Crystal, Symmetry, Case, Method, Ionization energy [eV]
orthorhombic ordered Ge0.5Si0.5O2, Pmn2_1, "(1 0 0) slab, 8.3 Å thick layer", r²SCAN, 7.2